GGA-PBEsol predicts that a (10-10) surface slab of LiTl2TiCl6 (~12 Å thick, indexed on the ordered crystal's axes, outermost Cl replaced by I) has an average nearest-neighbor distance ⟨dNN⟩ of 2.593 Å, a z_max − z_min of the atomic positions of 10.78 Å and a distance from a substituted site to the nearest host atom in the film of 2.780 Å.